Task: estimate the GGA-PBEsol result for ZrHf₂Se₅S (Cm).
Answer: formation energy -1.29 eV/atom

Q: What does RPA@r²SCAN give for Mo₅Nb (Cmmm)?
A: The formation energy is -0.08 eV/atom.

Q: What does GGA-PBEsol give for InYF₄ (C2/c)?
A: The formation energy is -3.25 eV/atom.

Q: What does GGA-PBEsol give for BaAg₂GeCl₆ (R3)?
A: The formation energy is -1.18 eV/atom.

Q: What does r²SCAN+D4+SOC give for ordered In₀.₇₅Ga₀.₂₅P (P3m1)?
A: The formation energy is -0.37 eV/atom.

Q: What does r²SCAN+rVV10 give for K4Na2AsBi (P-6m2)?
A: The formation energy is -0.51 eV/atom.

Task: estimate the HSE result for W₂V₃ (R3̄m).
Answer: formation energy -0.08 eV/atom

Q: What does optB88-vdW give for Ca3ZnAl3In2 (P-62m) (remark: doubtful: it includes the strain energy of another functional's geometry)?
A: The formation energy is -0.37 eV/atom.